First-principles data

CaLaPdAg in #216 by DFT-HSE06 => E_f -0.55 eV/atom
ordered Ba₀.₅Sr₀.₅AuP in #164 by DFT-PBEsol => E_f -0.94 eV/atom
In₄Al₂PBi₅ in #156 by DFT-PBEsol => E_f 0.10 eV/atom
BaScGa in #129 by DFT-PBEsol => E_f -0.38 eV/atom